DFT results

rVV10 predicts that CaReBr5Cl [P1] (in the unit cell of CaMnBr5Cl) has a magnetic moment of 0.38 μB per atom. PBEsol gives RbKAuP [P21/m] (remark: without LO-TO splitting) a highest zone-center phonon of 316 cm⁻¹. r2SCAN predicts that Mg2NiCu3 [R-3m] has a lowest optical phonon at the zone centre (negative if imaginary) of 105.9 cm⁻¹. r2SCAN+SOC predicts that TiZnBi [I4/mmm] (shear strain of +3.6% between the [110] and [001] directions) has a density of states within about 0.2 eV of the Fermi level of 0.582 states/eV per atom, an energy relative to the unstrained cell of 3.749 meV/atom and a shear stress of 1.639 GPa. r2SCAN gives YScInN3 [Imm2] a computed smallest direct gap of 1.985 eV. r2SCAN gives half-Heusler MgPtSb [F-43m] (under biaxial strain of -0.5% in the (110) plane) a density of states within about 0.2 eV of the Fermi level of 0.388 states/eV per atom, a mean Fermi velocity of 8.504 10⁵ m/s, an energy relative to the unstrained cell of 0.528 meV/atom and a mean in-plane stress, positive in tension of -0.832 GPa. r2SCAN+SOC predicts that Ba3PtO4 [I4/mmm] (+1% biaxial strain in the (001) plane, other dimensions held) has a computed smallest direct gap of 2.018 eV. HSEsol gives hcp Ba (unrelaxed symmetry: Cmcm) a density of states within about 0.2 eV of the Fermi level of 1.150 states/eV per atom. rVV10 gives TiMo3S6Te2 [P3m1] (in the unit cell of ZrMo3S6Te2) a magnetic moment of 0.01 μB per atom. r2SCAN gives AuCu6Si [P-6m2] a phonon-limited resistivity at 300 K of 9.3 μΩ cm. r2SCAN predicts that Ti4Si3Pd [P4/mmm] has a formation energy of -0.60 eV per atom. r2SCAN+rVV10 gives SnW4S3Se7 [P3m1] a density of states within about 0.4 eV of the Fermi level of 0.367 states/eV per atom.